When an O atom (bonded to 3 In and 1 Zn; 3.08 Å from the defect) at an O vacancy (charge 0; the missing O was bonded to 3 In and 1 Zn; nearest metals Zn at 1.7 Å, In at 1.8 Å, In at 2.2 Å, In at 2.6 Å and Zn at 3.5 Å) in a-InGaZnO (In:Ga:Zn = 2:1:1) is calculated with LAK on r²SCAN geometries (remark: such values missed their lab check; a learned potential made the glass), the electric quadrupole coupling constant C_Q of the O-17 nucleus is 1.55 MHz.

When the gas-phase reaction GaCl2(OtBu) → GaCl2(OH) + Me2C=CH2 is calculated with transition-state theory on ωB97M-V//PBE0-D3(BJ) (remark: not checked against measurements), the log10 k∞ (s⁻¹) at 200 °C is -11.0, the log10 k∞ (s⁻¹) at 300 °C is -6.5 and the log10 k∞ (s⁻¹) at 400 °C is -3.4.

We ran r²SCAN+rVV10 on the etch step *TiBr + HBr(g) → *TiBr-Br + H (on 1 O) (HBr splitting its H-Br bond; once the site has reacted with 1 HBr) on bare rutile TiO2(110) (1.15 nm² cell) (remark: sensitive to the slab's thickness; the saddle covers only a later part of the step) and found that its net Bader charge on the reacting Ti atom at the saddle point is 2.32 e, its net Bader charge on the reacting O atom at the saddle point is -1.24 e, its net Bader charge on the reacting Br atom at the saddle point is -0.36 e and its net Bader charge on the reacting H atom at the saddle point is 0.32 e.

We ran PBEsol on orthorhombic Pbca (antipolar) ZrO$_{2}$ doped with Ge at a 6.25% cation-site fraction and made O-deficient by uncompensated vacancies on 1.56% of O sites (zero stress, one Zr$_{30}$Ge$_{2}$O$_{63}$ special quasirandom structure (SQS)) (remark: not checked against measurements) and found that its pseudocubic lattice parameter, shortest axis is 5.020 Å, its median of the three pseudocubic lattice parameters is 5.075 Å and its longest pseudocubic lattice parameter is 5.237 Å.

We ran LAK on r²SCAN geometries on an O atom (bonded to 1 In, 1 Ga and 1 Zn; 3.38 Å from the defect) at interstitial H (charge -1; as a hydroxyl; nearest metals Ga at 2.3 Å, Zn at 2.4 Å, In at 2.6 Å, Zn at 2.9 Å and In at 3.0 Å) in low-density amorphous InGaZnO$_{4}$ (4.75 g/cm³) (remark: such values missed their lab check; a learned potential made the glass; metals trap two of the electrons, and in HSE06 such forms are almost never as stable as charge +1) and found that its electric quadrupole coupling constant C_Q of the O-17 nucleus is 5.25 MHz.

When the gas-phase reaction AlCl2(StBu) → AlCl2(SH) + Me2C=CH2 is calculated with r²SCAN-D4//PBE0-D3(BJ) (remark: not checked against measurements), the single-step barrier height in enthalpy at 298 K is 174.7 kJ/mol.

We ran r²SCAN+rVV10//rev-vdW-DF2 on the dissociation of adsorbed CH$_{2}$CH into adsorbed C$_{2}$H$_{2}$ and H on the Al/Rh-terminated RhAl(110) surface (remark: the same calculation in rev-vdW-DF2 missed its lab check) and found that its activation energy (E$_{a}$) relative to the adsorbed reactant state is 0.70 eV.

We ran r²SCAN on r²SCAN+rVV10 geometries on 2H-MoSe$_{2}$ (P63/mmc) containing 2.0×10²¹ cm⁻³ substitutional N_Se defects (6.25% of Se sites) (periodically doped bulk layered solid, neutral dopants, cell held at the pristine r2SCAN+rVV10 size and shape, no spin-orbit interaction) (remark: not checked against measurements; its carriers are neither clearly free nor bound) and found that its doping-induced conduction band edge shift (aligned at the host cores) is 0.143 eV, its unfolded weight at the conduction band edge E$_{c}$ is 82 % and its N contribution to the conduction band minimum is 0.5 %.

We ran HSE06 on r²SCAN geometries on an H atom (of a hydroxyl; nearest O at 0.997 and 1.69 Å; its O has Ga at 1.83 Å (which has 4 O), Zn at 2.03 Å (4 O)) at interstitial H (charge -1; as a hydroxyl; nearest metals Zn at 2.3 Å, Ga at 2.3 Å, Ga at 2.5 Å, Ga at 3.2 Å and Zn at 3.3 Å) in amorphous Ga-Zn oxide (Ga:Zn = 1:1) (remark: such values missed their lab check, which had only other elements; a learned potential made the glass; it may ionize in a larger cell; metals trap two of the electrons, and in HSE06 such forms are almost never as stable as charge +1; includes a lasting rearrangement of the glass) and found that its ²H C_Q is 0.200 MHz and its electric field gradient asymmetry parameter is 0.17.

We ran PBEsol on r²SCAN geometries on vacancy-mediated Mn diffusion in ScAl$_{3}$ in Pm$\bar{3}$m, no. 221 (on the Al sublattice, in a pair with one Al vacancy) (remark: the same calculation in r2SCAN missed its lab check) and found that its extrinsic diffusion activation energy (fixed vacancy concentration) is 1.40 eV.

When ZrAl$_{3}$ in Pm$\bar{3}$m, no. 221 (Zr-rich by 0.2 at.%) is calculated with PBEsol + dilute-defect thermodynamics (remark: the same calculation in r2SCAN missed its lab check on diffusion in compounds), the apparent activation energy for diffusion by the Al vacancy mechanism at 300 °C, including vacancy formation and migration is 1.43 eV, the apparent activation energy for diffusion by the Zr vacancy mechanism at 300 °C, including vacancy formation and migration is 4.80 eV, the effective activation energy for diffusion via the Al antisite-vacancy pair at 300 °C (formation + migration) is 7.27 eV, the effective activation energy for diffusion via the Zr antisite-vacancy pair at 300 °C (formation + migration) is 1.48 eV, the effective activation energy for diffusion via the Al interstitial at 300 °C (formation + migration) is 3.80 eV and the effective activation energy for diffusion via the Zr interstitial at 300 °C (formation + migration) is 4.78 eV.

We ran scalar-relativistic r²SCAN on the isolated neutral He–Mg diatomic system (lowest electronic state identified) and found that its energy of the next electron configuration found above the lowest at 0.6 Å separation is 0.84 eV, its energy of the next electron configuration found above the lowest at 0.7 Å separation is 0.98 eV, its energy of the next electron configuration found above the lowest at 0.9 Å separation is 0.99 eV and its energy of the next electron configuration found above the lowest at 1 Å separation is 0.99 eV.

When the elementary step Mo(NH)F$_{5}$* → Mo(NH)F$_{4}$* + F* on β-Mo$_{2}$N(001) (Mo/N termination) is calculated with harmonic transition-state theory on rev-vdW-DF2 (remark: this method missed its lab check on barriers), the base-10 logarithm of the forward reaction rate constant in s⁻¹ at 200 °C is 8.8, the base-10 logarithm of the forward reaction rate constant in s⁻¹ at 300 °C is 9.3, the base-10 logarithm of the forward reaction rate constant in s⁻¹ at 400 °C is 9.7 and the log10 of the backward rate constant in site⁻¹ s⁻¹ at 300 °C and unit coverages is -9.3.

We ran ωB97M-V/SMD//B3LYP-D4 on the aqueous cleavage of the Si-O bond of Si(CH=CH2)(OH)2-OSiH3 (a cluster model of a low-k film or a silane's monolayer) by water (extra explicit H2O: 3, medium: pure water, mechanism: associative) (remark: this method missed its lab check; in ωB97M-V/SMD it lies below a neighboring minimum, so is no barrier from that side) and found that its ΔG$_{TS1}$ vs. isolated reactants (Si–O bond making plus 2 H transfers, T = 25 °C) is 95.7 kJ/mol and its Gibbs free energy of TS2 (Si–O bond cleavage with H transfer) relative to the separated reactants at 25 °C is 93.7 kJ/mol.

We ran rev-vdW-DF2 on the reaction AlH(N(CH3)3)* → Al(N(CH3)3)* + H* on Al-terminated RuAl(100) (remark: this method puts whole depositions too far uphill) and found that its energy of reaction with all species adsorbed separately is 0.48 eV.

We ran r²SCAN+rVV10 on the reaction Hf(NO3)4 → HfN4O12* (with its ring open) at a full inhibitor layer of acetic acid (bound by AcOH → C2H3O2* + ½ H2; 6.7 per nm²), less one molecule per cell, on bare (111) face of copper (slab cell with a surface area of 1.48 nm²) (remark: not checked against measurements; the inhibitors move aside, over an unknown barrier) and found that its reaction energy to the adsorbed products, relative to the separated reactants is -2.32 eV.

When the H interstitial at the SiO$_{2}$/Si$_{0.75}$Ge$_{0.25}$(001) interface (Si$_{0.75}$Ge$_{0.25}$ strained to Si) (1.9 Å from interface 2 in a-SiO$_{2}$, bonded to 1 O for q = +1 and to 1 Si for q = -1) is calculated with TASK (remark: one site in one model; a metastable level in HSE06; a lower state of another sort isn't counted; the H stays a proton, with its electrons on the stack's own atoms; the same calculation in HSE06 missed its lab check), the energy of the +1/0 transition level relative to the valence-band edge of Si$_{0.75}$Ge$_{0.25}$ is 0.38 eV.

We ran r²SCAN+rVV10 on the reaction 2 N (adatoms) → N2(g) (desorption of a group V dimer) at two adatoms in neighbouring hollows (bare N and bare N) on clean GaN(0001) with N adatoms (not counting the cost of moving one adatom there from the 2×2 pattern, 1.05 nm² cell) (remark: not checked against measurements) and found that its overall reaction energy, products separated is 0.15 eV.

We ran HSE06 on a substitutional C impurity at the O site next to a substitutional F impurity at the O site in monoclinic HfO$_{2}$ (charge +2, spin 1/2, on the O site with 3 Hf at a mean 2.08 Å and the O site with 3 Hf at a mean 2.08 Å, about C1 symmetry, nucleus: O with 3 Hf at 2.05 to 2.13 Å, 2.77 Å from the atom with the most spin) and found that its isotropic hyperfine parameter a for ¹⁷O is -6.28 MHz, its oxygen-17 anisotropic hyperfine constant b, defined by A∥ = a + 2b is -3.47 MHz, its ∫(ρ↑ − ρ↓) dV over the atom's Voronoi cell is 0.026 electrons, its atomic s spin population ρ$_{s}$ (PAW sphere) is 0.001 electrons and its p-orbital spin population in the atom's PAW sphere is 0.016 electrons.

When the etch step *Rh + *O → RhO(g) (the Rh is an adatom, and takes O from the terrace) on Rh(111) with 1.0 O/nm² on the terrace (A = 0.99 nm² per surface cell) is calculated with r²SCAN+rVV10 (remark: r2SCAN+rVV10's magnetism here may be an artefact), the net Bader charge on the reacting O atom at the saddle point is -0.84 e.

We ran ωB97M-V//ωB97X-D3(BJ) on gaseous Ru(CO)2(PF3)⁺ (cation of: dicarbonyl(trifluorophosphine)ruthenium) and found that its multiplicity of the electronic ground state is 2.

When an O vacancy near the interface of HfO$_{2}$/SiO$_{2}$ on Si(001) (3.5 Å into the amorphous HfO2 from interface 2, the first interface of SiO2 with HfO2, at a site bonded to 3 Hf, Fermi level at the VBM of Si, against O2 molecules) is calculated with HSE06 (remark: one site in one model; not checked against measurements), the formation energy (q = 0) is 6.48 eV.

When a substitutional C impurity at the Si site next to a Si monovacancy in α-quartz SiO$_{2}$ (charge -3, spin 1/2, about C1 symmetry, nucleus: O with 2 Si at 1.59 to 1.64 Å, 4.84 Å from the atom with the most spin) is calculated with HSE06 (remark: HSE06, which gave the structure, may spread the hole too far), the isotropic hyperfine parameter a for ¹⁷O is -14.4 MHz, the oxygen-17 anisotropic hyperfine constant b, defined by A∥ = a + 2b is -2.54 MHz, the ¹⁷O C$_{Q}$ is -5.48 MHz, the asymmetry parameter η is 0.18, the ∫(ρ↑ − ρ↓) dV over the atom's Voronoi cell is 0.014 electrons and the atomic s spin population ρ$_{s}$ (PAW sphere) is 0.002 electrons.

When an isolated pair of neutral He and Kr atoms (lowest electronic state found, relative to the separate atoms) is calculated with scalar-relativistic CCSD(T) (remark: the same calculation in r2SCAN missed its lab check on noble gases' repulsion below 80 eV), the pair potential V(r) at r = 1.4 Å is 7.502 eV, the pair potential V(r) at r = 1.5 Å is 5.426 eV, the pair potential V(r) at r = 1.6 Å is 3.893 eV, the pair potential V(r) at r = 1.8 Å is 1.962 eV, the pair potential V(r) at r = 2 Å is 0.962 eV and the pair potential V(r) at r = 2.2 Å is 0.458 eV.

We ran DLPNO-CCSD(T)/CBS//B3LYP-D4 plus ωB97M-V/SMD solvation with no outer waters on the complexation reaction [AuBr$_{3}$(H$_{2}$O)] + Br⁻ ⇌ [AuBr$_{4}$]⁻ + H$_{2}$O in aqueous solution (remark: the same calculation in ωB97M-V/SMD missed its lab check; the method's mean absolute error on like measurements is 9.5 log units) and found that its binding constant expressed as log10 K at 25 °C is 16.9.

We ran HSE06 on interstitial N$_{2}$ in an amorphous In–Ga–Zn oxide with atomic ratio In:Ga:Zn = 1:3:2 (adjacent to a void, where the charge 0 state is an N$_{2}$ molecule with no metal bound to either N, Fermi energy at the conduction band edge, relative to gaseous N$_{2}$) (remark: a learned potential made the glass; not checked against measurements; without dispersion; one site in one model) and found that its defect formation energy, q = 0 is 0.91 eV.

We ran transition-state theory on r²SCAN+rVV10 on the reaction Ru(tmm)(CO)3 → C7H5O3Ru* + H* (by C-H scission; Ru(tmm)(CO)3 = tricarbonyl(trimethylenemethane)ruthenium) at a full inhibitor layer of acetylacetone (enol) (bound by Hacac → C5H7O2* + ½ H2; 3.3 per nm²) on bare Mo(110) (1.54 nm² cell, gas at 10 Pa) (remark: not checked against measurements; assumes that the H is carried off; with estimated vibrations) and found that its log10 of the net turnover frequency in s⁻¹ at 150 °C, neglecting competing reactions is -31.0, its log10 of the net turnover frequency in s⁻¹ at 250 °C, neglecting competing reactions is -25.7 and its log10 of the net turnover frequency in s⁻¹ at 350 °C, neglecting competing reactions is -22.0.

We ran HSE06 on Ca on Ga's site in beta-Ga2O3 in C2/m (in its lowest form at each charge) (remark: the supercell may bias an open shell's anisotropy; not checked against measurements) and found that its hydrostatic strain-induced shift in formation energy for charge state q = +1 at ΔV/V = -1.5%, with E$_{F}$ at the valence band maximum is 203 meV, its hydrostatic strain-induced shift in formation energy for charge state q = +1 at ΔV/V = +1.5%, with E$_{F}$ at the valence band maximum is -236 meV, its formation enthalpy change of the defect in charge state +1 with +2% equibiaxial strain in the (001) plane, Fermi energy at the valence-band edge is -554 meV, its ΔE$_{f}$ (q = +1, E$_{F}$ = E$_{VBM}$) at -1% strain under uniaxial stress along [100] is 87 meV and its ΔE$_{f}$ (q = +1, E$_{F}$ = E$_{VBM}$) at +1% strain under uniaxial stress along [100] is -91 meV.

We ran r²SCAN with semicore states on an O atom (bonded to 2 In, 1 Ga and 1 Zn at 2.04 to 2.15 Å) in amorphous In-Ga-Zn oxide (In:Ga:Zn = 2:2:1) (defect-free, quenched sample 1) (remark: such values missed their lab check; a learned potential made the glass; the sign means little, as η is near 1) and found that its electric quadrupole coupling constant C_Q of the O-17 nucleus is 3.19 MHz.

When an interstitial Cu atom in 3C-SiC (charge +1, defect conc. 1E20 cm-3, w/o free-carrier scattering) is calculated with r²SCAN + T-matrix and Boltzmann transport (remark: this method missed its lab check on dopants that give free carriers; the defect's scattering is probably a little low; may not be converged in the phonon mesh), the drop in κ$_{lat}$ at room temperature is 55 % and the defect-induced thermal resistivity at room temperature is 2.4 m K/kW.

When the gas-phase dissociation SiCl2(NMe3) → SiCl2 + NMe3 is calculated with B2GP-PLYP-D3(BJ)//ωB97X-D3(BJ) (remark: not checked against measurements), the bond dissociation energy (BDE) at 0 K is 1.22 eV.

When a substitutional Ag impurity at the Al site in AlN is calculated with DD-RSH-CAM, the ZPL position for electron capture by a center of charge -1 is 3.41 eV, the reorganization energy for electron capture by the q = -1 defect is 0.64 eV, the mean phonon energy of the q → q − 1 electron-capture transition with q = -1 is 77 meV, the lower bound on the Huang–Rhys factor S for electron capture in charge state -1 is 8.3, the classical electron capture barrier ΔE$_{b}$ (initial charge -1) is 3.02 eV and the photoluminescence peak energy for radiative recombination of a conduction-band electron with the defect in charge state -1 is 2.77 eV.